r2SCAN gives LuYO3 (Cm, #8) a formation energy of -3.83 eV per atom. r2SCAN gives T-phase bismuth iron oxide a μ_0M (r2SCAN) of 0.00 T. r2SCAN predicts that CoSnF7 (Cmcm, #63) has a highest magnetic moment on any atom of 2.94 μ_B, a magnetisation μ0M of 0.00 T and an energy gain of the FM state over the most stable alternative spin configuration of -11 meV per magnetic atom. r2SCAN predicts that rubidium hexafluorozirconate (Fm-3m, #225) has a calculated band-gap energy of 7.87 eV. r2SCAN with independent particles and G0W0's gap predicts that La2SeS2 (Pnma, #62) (gap: G0W0, wavelength: 589, thickness: 500) has a polarization anisotropy of the absorption onset of 0.07 eV, an absorption coefficient at 589 nm of 0.37 per μm, a photovoltaic efficiency limit for an absorber thickness of 500 nm of 14.0 % and an ε∞ (IPA) of 6.81. the learned potential PET-OMATPES (at r2SCAN+rVV10's structures) predicts that Cs2TcNCl5 (I4mm) has a formation energy calculated with a machine-learned force field (MLFF) of -1.404 eV per atom, an energy in excess of the mixture or the other attempt from a machine-learned interatomic potential of 131 meV per atom and a MLIP pressure at the DFT cell of 0.7 GPa. r2SCAN+U predicts that SrLaCuFeO5 (P2/m, #10) has a highest magnetic moment on any atom of 3.75 μ_B, a magnetisation μ0M of 0.00 T and an energy gain of the FM state over the most stable alternative spin configuration of -116 meV per magnetic atom. r2SCAN+rVV10 predicts that RbScF4 (P4/mbm, #127) has a formation energy of -3.90 eV per atom. Experiment gives TlCl3 (C2/m) a cohesive energy of 209 kcal/mol (298 K). Experiment gives TlCl3 (monoclinic, C2/m) a density of 4.7 g/cm³. r2SCAN+rVV10 predicts that thallic chloride (P63/m, #176) has a density ρ of 4.92 g/cm3 and a cohesive energy of the solid of 2.42 eV per atom. PBE gives germanium (I-43d, #220) a magnetization M of 0.00 μB per atom. r2SCAN+U gives NaPt2CrO6 (P63/mcm, #193) a density ρ of 6.70 g/cm3 and an energy relative to competing phases of 44 meV per atom. r2SCAN predicts that NaTcO(AsO4) (Pna21, #33) has a calculated Eg (direct) of 1.64 eV.